First-principles data

## theta-aluminium oxide, complex formed by N incorporated on the O sublattice and N incorporated on the O sublattice, charge +1, spin 1/2, on the O site with 3 Al at a mean 1.79 Å and the O site with 3 Al at a mean 1.79 Å, about C2h symmetry, nucleus: Al with 5 O at 1.85 to 2.00 Å and 1 N at 2.04 Å, 2.04 Å from the atom with the most spin, mean of 2 alike
DD-PBE0 on HSE06 geometries results
remark: this charge is never the stable one
²⁷Al quadrupolar coupling constant: 2.63 MHz
site spin magnetisation (Voronoi-cell integration): -0.002 electrons

## wurtzite aluminium nitride in P6₃mc, complex formed by a H interstitial and Ti incorporated on the Al sublattice, charge -2, spin 1, about Cs symmetry, nucleus: Al with 4 N at 1.82 to 1.91 Å, 3.07 Å from the atom with the most spin, mean of 2 alike
hybrid DFT (HSE06) results
²⁷Al quadrupolar coupling constant: -4.49 MHz
EFG asymmetry parameter η: 0.25
site spin magnetisation (Voronoi-cell integration): 0.009 electrons
site-projected net spin of s character (PAW sphere): 0.002 electrons
integrated p spin density inside the atomic PAW sphere: 0.002 electrons
d-orbital spin population in the atom's PAW sphere: 0.002 electrons